DFT results

formula & case & functional & remark & result \\
\hline
vacuum-separated HfO$_{2}$ (001) slab containing 12 cation planes and constructed from the non-centrosymmetric orthorhombic structure (space group Pca2_1) & polarization along c, 1 OH⁻ adsorbed on the positive surface and 1 H⁺ on the negative surface per 26 Å² cell & r2SCAN+rVV10 & not checked against measurements & ⟨d$_{M}$–O⟩ for μ_2-O at the positive polar surface 1.99 angstrom; mean QTAIM charge of O with 2 nearest-neighbour cations at the polarisation's positive face -1.28 e; ⟨d$_{M}$–O⟩ for μ_4-O at the positive polar surface 2.20 angstrom; mean QTAIM charge of O with 4 nearest-neighbour cations at the polarisation's positive face -1.36 e; ⟨d(M–OH)⟩ for μ_2-OH on the P+ face 2.23 angstrom; average net Bader charge of 2-fold cation-coordinated OH at the positive polar surface -0.70 e \\
free-standing Hf$_{0.5}$Zr$_{0.5}$O$_{2}$ slab (parent phase: monoclinic P21/c, orientation: (111), cation layers: 5) & alternating planes of hafnium and zirconium, lateral lattice allowed to relax, areas as originally cut, pristine surfaces & r2SCAN+rVV10 & not checked against measurements & mean surface M–(μ_2-O) bond distance 1.99 angstrom; average Bader charge on surface O atoms bonded to 2 cations -1.25 e; mean surface M–(μ_3-O) bond distance 2.14 angstrom; average Bader charge on surface O atoms bonded to 3 cations -1.33 e; mean surface M–(μ_4-O) bond distance 2.20 angstrom; average Bader charge on surface O atoms bonded to 4 cations -1.35 e \\
vacuum-separated ZrO$_{2}$ (011) slab containing 8 cation planes and constructed from the non-centrosymmetric orthorhombic structure (space group Pca2_1) & polar axis [001], (1×2) surface cell of 76 Å² with 1 × (OH⁻ adsorbed on the P+ surface, H⁺ on the P− surface) & r2SCAN+rVV10 & not checked against measurements & ⟨d$_{M}$–O⟩ for μ_2-O at the negative polar surface 2.01 angstrom; average net Bader charge of O with 2 cation neighbors at the P− surface -1.29 e; ⟨d$_{M}$–O⟩ for μ_3-O at the negative polar surface 2.12 angstrom; average net Bader charge of O with 3 cation neighbors at the P− surface -1.31 e; mean bond distance to the cation for 1-coordinate OH on the negatively polarised face 1.95 angstrom; average Bader charge q$_{B}$ of OH attached to 1 cation on the negatively polarised face -0.64 e \\